Al1 Au1 Cd1 Te3 [Cm, monoclinic] | WC | enthalpy of formation -0.25 eV/atom